Computed values

Q: What does HSE give for Si$_{\mathrm{C}}$ in a sheet of Nb$_{2}$CSe$_{2}$ (1 in every 9 substituted) (remark: doubtful: the cells may differ in a second way, such as a distortion that only some of them made, so their differences needn't come from the stated change)?
A: The electron work function is 5.2 eV.

Task: estimate the GGA-PBEsol result for a (100)-oriented PdAu$_{2}$Al$_{6}$ surface (space group Immm) (t$_{film}$ = 6.3 Å).
Answer: electron work function 4.7 eV